Simulation summary

* NiPt₂Si₂ in P-1, no. 2: r²SCAN elastic constant C24 40.6 GPa, elastic constant C25 -0.8 GPa, elastic constant C26 1.8 GPa, elastic constant C34 6.0 GPa, elastic constant C35 3.0 GPa, elastic constant C36 -1.3 GPa
* NaSrYH₆ in P3, no. 143: r²SCAN E_above_hull 0.0 meV per atom, crystal binding energy relative to isolated atoms 2.94 eV atom⁻¹, volumetric mass density 3.03 g/cm3
* MAB phase Mn2AlB2 in Cmmm: r²SCAN free-carrier plasma energy without interband screening 3.83 eV, lowest of the three principal unscreened plasma energies 3.52 eV, energy of the lowest plasmon mode 23.19 eV, solar-weighted absorptance of an optically thick sample 48 %, luminous transmittance of a 10 nm thick film 31 %, spectral width of the indefinite-permittivity range 0.00 eV
* Sr3Ag2Sb3 in Cmcm: r2SCAN+rVV10 plasma energy 1.85 eV, rms band velocity at the Fermi level 3.65 ×10⁵ m/s, ρ_0λ product 54.8 ×10⁻¹⁶ Ω m², smallest intraband plasma frequency 1.49 eV, plasma frequency along the direction where it is highest 2.26 eV, resistivity × MFP along the best axis 36.0 ×10⁻¹⁶ Ω m²
* BiAlO₃ in P4mm, no. 99: r²SCAN formation energy from the elements -2.26 eV atom⁻¹
* Au(SeH)Se in C2/m, no. 12: r2SCAN+rVV10 real part ε_1 of the complex permittivity for 633 nm light 8.4, imaginary part of the dielectric function at 633 nm 23
* ScTaPt4 in C2/m: r²SCAN scandium 3d density of states at the Fermi energy per eV per scandium atom 0.49, tantalum 5d density of states at the Fermi energy per eV per tantalum atom 1.02, platinum 5d density of states at the Fermi energy per eV per platinum atom 0.25
* CaPd₂As₂ in P4/nmm, no. 129: r²SCAN position of the reflectivity dip 440 nm, reflectance at the local minimum of the reflection spectrum 27 %
* Na₂PuBr₆ in Pnnm, no. 58: r2SCAN+rVV10 formation energy from the elements -1.68 eV atom⁻¹
* Y₂Rh₂ZnAl in Ibam, no. 72: r²SCAN (remark: metallic, and in good metals electrons carry most of the heat) bulk-to-shear modulus ratio 3.83, longitudinal sound velocity v_L 4.46 km s⁻¹, transverse wave speed c_T 1.96 km s⁻¹, average sound velocity 2.22 km s⁻¹, Debye characteristic temperature 246 K, minimum lattice thermal conductivity 0.65 W m⁻¹ K⁻¹
* Ca₅YMg₆ in Immm, no. 71: r²SCAN position of the reflectivity dip 490 nm, reflectance at the local minimum of the reflection spectrum 51 %
* C₄H₇LiO₂ in P2₁/c, no. 14: r2SCAN+rVV10 shear modulus of elasticity 6.7 GPa, Young modulus 17.2 GPa, Poisson's coefficient ν 0.29, volumetric mass density 1.28 g/cm3, bulk modulus B 12.7 GPa, universal anisotropy index A^U 1.6
* KSmGeSe₄ in P2₁, no. 4: r2SCAN+rVV10 Ge quadrupolar coupling magnitude 10.2 MHz, maximum germanium nuclear quadrupole resonance (NQR) frequency 1.60 MHz
* MgV₄O₈ in C2, no. 5: r2SCAN+U EFG V_zz (Mg) 0.61 ×10²¹ V/m², quadrupole asymmetry parameter for magnesium 0.29, Mg quadrupolar coupling magnitude 2.95 MHz, maximum magnesium nuclear quadrupole resonance (NQR) frequency 0.872 MHz
* LaRhPdGe2 in P4/nmm: r²SCAN absorption cross section per unit volume of a small sphere in water from 400 to 700 nm 20 μm²/μm³, absorption cross section per unit volume of a small sphere in water from 700 to 1350 nm 6.3 μm²/μm³
* CsRb₂PtO₄ in Immm, no. 71: r²SCAN average spin moment m_s per Pt site including the moments it induces 3 Bohr magnetons
* Na2AgSbCl6 in R3: r2SCAN+rVV10 shifted to the HSE06 gap RI at 589 nm (polarization ⊥ c) 2.07, refractive index n in the crystallographic c direction at λ = 589 nm 2.08
* Tl₂AgICl₄ in P2/m, no. 10: r2SCAN+rVV10 E_above_hull 91 meV per atom, crystal binding energy relative to isolated atoms 2.62 eV atom⁻¹, volumetric mass density 5.85 g/cm3, ΔE_f with SOC -0.751 eV atom⁻¹
* RbNdF₄ in Pnma, no. 62: r²SCAN energy spacing of the two uppermost valence bands 0.00 eV
* potassium tetraperoxoniobate in I-42m, no. 121: r2SCAN shifted to the HSE06 gap RI at 589 nm (polarization ⊥ c) 1.69, refractive index n in the crystallographic c direction at λ = 589 nm 1.78
* MgPd₂In₂ in P-3m1, no. 164: r²SCAN average Bader volume of Mg 6.3 Å³, average Bader volume of Pd 23.6 Å³, average Bader volume of In 21.5 Å³
* Pd₂Cu₃Ga₈ in Cmmm, no. 65: r²SCAN cell volume per atom 15.7 Å³/atom
* Mg₂IrZn in Cmcm, no. 63: r²SCAN elastic constant C44 52.6 GPa, elastic constant C55 31.0 GPa, elastic constant C66 41.8 GPa
* BaNi₂Sb₂ in C2/m, no. 12: r²SCAN barium 5d density of states at the Fermi energy per eV per barium atom 0.52, nickel 3d density of states at the Fermi energy per eV per nickel atom 0.72, antimony 5s density of states at the Fermi energy per eV per antimony atom 0.033, antimony 5p density of states at the Fermi energy per eV per antimony atom 0.49